LiNbO3-type ZnGeO3 [R3c], Rh substituting for Ge, 1 in 8; DFT (r2SCAN); substitutional energy 3.23 eV
tetragonal vanadium sulfide V5S4 [I4/m, #87], tin at the vanadium position (Sn_V) (7-fold site), sublattice concentration 1/15; hybrid DFT (HSE06); substitutional energy 5.63 eV
2H-CuScO2, lanthanum at the scandium position (La_Sc), sublattice concentration 1/8; DFT (PBEsol) (remark: doubtful: two programs disagree under PBEsol); substitutional energy 1.48 eV
VSn2TaSe8 [P2/m], Bi substituting for Se (next to 1 Sn and 2 Ta), 1 in 16; rVV10; substitutional energy 0.67 eV
rhombohedral barium rhodium oxide BaRh4O8 [R-3m, #166], sulfur at the oxygen position (S_O) (site 1 of 2), sublattice concentration 1/16; SevenNet-l3i5 (machine-learned potential); substitutional energy 1.48 eV
SiO2 [P212121], Mg substituting for Si (site 2 of 2), 1 in 16; hybrid DFT (HSE06) (remark: doubtful: it includes the strain energy of another functional's geometry); substitutional energy 7.80 eV
tetragonal ordered Mg0.75Cd0.25Te [P-4m2, #115], antimony at the tellurium position (Sb_Te) (next to 2 Cd and 2 Mg), sublattice concentration 1/16; r2SCAN+D3(BJ) (remark: doubtful); substitutional energy 2.18 eV
tetragonal strontium copper nickel phosphide SrCuNiP2 [I-4m2, #119], silver at the nickel position (Ag_Ni), sublattice concentration 1/5; r2SCAN+rVV10; substitutional energy 0.99 eV
cubic francium sodium aluminum chloride Fr2NaAlCl6 [Fm-3m, #225], calcium at the sodium position (Ca_Na), sublattice concentration 1/4; DFT-LDA (remark: doubtful: it includes the strain energy of another functional's geometry); substitutional energy 0.31 eV
trigonal In6N3PAs2 [P3m1, #156], zinc at the indium position (Zn_In) (site 1 of 6), sublattice concentration 1/18; hybrid DFT (HSE06); substitutional energy -0.01 eV
Mo3VS4Se4 [Imm2], W substituting for Mo (next to 4 S and 2 Se), 1 in 6; r2SCAN+rVV10; substitutional energy 0.28 eV
trigonal Pt2HfS3Se3 [P3m1, #156], tellurium at the selenium position (Te_Se) (site 2 of 3), sublattice concentration 1/12; r2SCAN+D3(BJ); substitutional energy 1.04 eV
orthorhombic palladium boride Pd2B [Pnnm, #58], indium at the palladium position (In_Pd), sublattice concentration 1/16; DFT-LDA (remark: doubtful: it includes the strain energy of another functional's geometry); substitutional energy 1.50 eV
rhombohedral titanium aluminum carbide Ti3AlC [R-3m, #166], indium at the aluminum position (In_Al), sublattice concentration 1/7; DFT (PBEsol); substitutional energy 0.04 eV
orthorhombic ScHfZr2 intermetallic [Pnma, #62], titanium at the zirconium position (Ti_Zr) (site 2 of 2), sublattice concentration 1/16; PET-OMat-S (machine-learned potential); substitutional energy 0.23 eV
In4Al3As6Sb [Cm], Pb substituting for In (site 1 of 4), 1 in 12; r2SCAN+rVV10 (remark: doubtful: it includes the strain energy of another functional's geometry); substitutional energy 1.54 eV
cubic V6RuCo intermetallic [Pm-3, #200], nickel at the cobalt position (Ni_Co), sublattice concentration 1/4; MS-PBEl (remark: doubtful: it includes the strain energy of another functional's geometry); substitutional energy 0.05 eV
tetragonal lithium bromide LiBr [P4_2/mnm, #136], selenium at the bromine position (Se_Br), sublattice concentration 1/16; BEEF-vdW (remark: doubtful: it includes the strain energy of another functional's geometry); substitutional energy 2.81 eV
tetragonal cesium platinum chloride Cs2PtCl4 [P4/mmm, #123], copper at the platinum position (Cu_Pt), sublattice concentration 1/4; r2SCAN+D3(BJ)-ATM; substitutional energy -0.21 eV
orthorhombic rhodium platinum germanide RhPtGe2 [Pmn2_1, #31], silver at the rhodium position (Ag_Rh), sublattice concentration 1/8; vdW-DF3-opt1 (remark: doubtful: it includes the strain energy of another functional's geometry); substitutional energy 1.65 eV
cubic V6AlSn intermetallic [Pm-3, #200], cadmium at the aluminum position (Cd_Al), sublattice concentration 1/4; hybrid DFT (HSE06); substitutional energy 1.38 eV
Sc2NO [R-3m], Zr substituting for Sc, 1 in 26; r2SCAN+SOC; substitutional energy 0.99 eV
Ga2AlAs2Sb [P3m1], Si substituting for As (site 1 of 4), 1 in 12; DFT (PBEsol); substitutional energy 1.14 eV
tetragonal Ti5Zn2Al intermetallic [I4/mmm, #139], vanadium at the titanium position (next to 4 Al and 8 Ti), sublattice concentration 1/20; BEEF-vdW; substitutional energy 0.29 eV
orthorhombic ZnGeN2 [Pna2_1, #33], tungsten at the zinc position (W_Zn), sublattice concentration 1/8; optB88-vdW (remark: doubtful: it includes the strain energy of another functional's geometry); substitutional energy 4.79 eV
tetragonal ordered In0.4Al0.6P0.2As0.8 [I-4m2, #119], germanium at the arsenic position (Ge_As) (site 1 of 2), sublattice concentration 1/12; MACE-MPA-0 (machine-learned potential); substitutional energy 1.15 eV
cubic Rh2CuO4, fluorine at the oxygen position (F_O), sublattice concentration 1/16; DFT (PBEsol) (remark: doubtful: the cells may be in different spin or electronic states, so their differences needn't come from the stated change); substitutional energy -0.28 eV
tetragonal CoIn5 intermetallic [I4/mcm, #140], nickel at the cobalt position (Ni_Co), sublattice concentration 1/4; MACE-MPA-0 (machine-learned potential); substitutional energy -0.39 eV
trigonal Al5InAs3Sb3 [P3m1, #156], silicon at the antimony position (Si_Sb) (site 3 of 3), sublattice concentration 1/9; r2SCAN+rVV10 (remark: doubtful: it includes the strain energy of another functional's geometry); substitutional energy 0.83 eV
cubic TaNbMoRh intermetallic [F-43m, #216], iridium at the rhodium position (Ir_Rh), sublattice concentration 1/8; DFT-LDA (remark: doubtful: it includes the strain energy of another functional's geometry); substitutional energy -0.32 eV
triclinic tantalum vanadium molybdenum carbide Ta4VMoC4 [P-1, #2], scandium at the tantalum position (Sc_Ta) (site 2 of 2), sublattice concentration 1/12; hybrid DFT (HSE06); substitutional energy -0.28 eV
rhombohedral Al7P3As4 [R3m, #160], cadmium at the aluminum position (Cd_Al) (site 2 of 7), sublattice concentration 1/21; DFT (PBEsol) (remark: doubtful); substitutional energy 1.67 eV